First-principles data

We ran transition-state theory on rev-vdW-DF2//r2SCAN+rVV10 on the reaction O-H* + MoOCl4 → O-MoOCl3* + HCl at a full inhibitor layer of bis(dimethylamino)dimethylsilane (bound by SiMe2(NMe2)2 + H* → SiC4H12N* + C2H7N; 2.1 per nm²) on amorphous SiO2 surface bearing 4.1 OH groups per nm² (10 Pa gas pressure, 1.45 nm² cell) (remark: not checked against measurements; one patch of a glass that a learned potential made; the adsorbed precursor is ionized, so this holds only at about one per cell; the slab has a lower form; with estimated vibrations) and found that its log₁₀ of the net reaction rate per surface site (s⁻¹) at 250 °C, side reactions ignored is -6.0, its log₁₀ of the net reaction rate per surface site (s⁻¹) at 400 °C, side reactions ignored is -4.9 and its log₁₀ of the net reaction rate per surface site (s⁻¹) at 550 °C, side reactions ignored is -4.2.
We ran r²SCAN on a free-standing 0.77 nm thick (100) film of Ir [No. 225] (4 layers of atoms, upper face decorated with ordered chlorine adatoms at an areal density of 6.7 nm⁻²) and found that its vertical distance of chlorine above the slab's uppermost atom is 1.92 Å and its closest contact distance from adsorbed chlorine to any iridium atom is 2.38 Å.